Task: estimate the HISS + one-dimensional multiphonon theory with HSE06 coupling result for a Ba substitutional on Hf in monoclinic hafnium(IV) oxide (P2₁/c) (net spin moment: 1 μB for charge -1, 0 μB for charge -2) (remark: one charge is never the lowest (negative U); the host also self-traps holes; from an extrapolated curve; other routes probably dominate; near or past the s-wave limit, so it only shows fast capture; depends on where the coupling is taken; such values missed their lab check badly, and real capture can be far faster).
Answer: direct non-radiative multiphonon capture cross-section for holes at 300 K, defect initially in charge state -2 1.4e-15 cm²